Calculated properties

orthorhombic Ba$_{2}$NaO$_{3}$ in No. 71 was studied in MACE-MPA-0 (machine-learned potential), where its VRH shear modulus G equals 20.89 GPa, its polycrystalline Young's modulus (Hill) equals 54.85 GPa, its Poisson's ratio from the Hill-averaged bulk and shear moduli equals 0.313, its longitudinal sound velocity v$_{l}$ (polycrystalline) equals 3.926 km/s, its transverse sound velocity v$_{t}$ of the polycrystalline aggregate equals 2.049 km/s and its θ$_{D}$ from the mean sound velocity equals 254.8 K.
Within rVV10, trigonal Sn$_{4}$S$_{3}$Se$_{3}$Te$_{2}$ in No. 156 is found to have a lowest Γ-point phonon frequency excluding acoustic modes (imaginary reported as negative) of 16.00 cm-1.
Within HSE06 hybrid DFT, InGa2AlO6 in R-3 (at 2.5 GPa) is found to have a computed min. direct gap of 4.719 eV.
Within PET-OMat-S (machine-learned potential), orthorhombic Ni$_{5}$Al$_{3}$ in No. 65 (-1% equibiaxial strain in (100)) (remark: without LO-TO splitting) is found to have a highest Γ-point phonon frequency of 396 cm-1.
orthorhombic Mg$_{2}$AsN$_{3}$ in No. 36 was studied in HSE06 hybrid DFT, where its computed min. direct gap equals 4.209 eV.
tetragonal Sc$_{4}$In$_{2}$N in No. 139 was studied in GGA-PBEsol, where its near-Fermi-level density of states (DOS, window half-width ≈ 0.2 eV) equals 0.703 states/eV per atom, its elastic constant C$_{11}$ equals 161.3 GPa, its elastic constant C$_{12}$ equals 43.68 GPa, its elastic constant C$_{13}$ equals 45.08 GPa, its elastic constant C$_{33}$ equals 141.9 GPa and its elastic constant C$_{44}$ equals -3.82 GPa.
Within r2SCAN+rVV10, In$_{2}$Te$_{5}$(I) is found to have a heat of formation of -0.30 eV/atom. Experiment gives In2Te5 (phase not stated) a formation enthalpy of -175.3 kJ/mol (298.15 K).
monoclinic Mo$_{3}$SSe$_{4}$Te in No. 8 (-2.4% equibiaxial strain in (100)) was studied in r2SCAN+D3(BJ), where its lowest Γ-point phonon frequency excluding acoustic modes (imaginary reported as negative) equals 87.42 cm-1.
Within rVV10, La2PBr2 in C2/m is found to have a near-Fermi-level density of states (DOS, window half-width ≈ 0.4 eV) of 0.350 states/eV per atom.
monoclinic Hf$_{2}$AlSi$_{2}$ in No. 12 was studied in HSE06 hybrid DFT, where its near-Fermi-level density of states (DOS, window half-width ≈ 0.4 eV) equals 0.343 states/eV per atom.
trigonal Zr$_{2}$MoC$_{2}$N in No. 164 was studied in OFR2, where its near-Fermi-level density of states (DOS, window half-width ≈ 0.2 eV) equals 0.356 states/eV per atom.
BaMn2Bi2 in I4/mmm (at 0.5 GPa) was studied in HSE06 hybrid DFT, where its computed band gap equals 0.66 eV.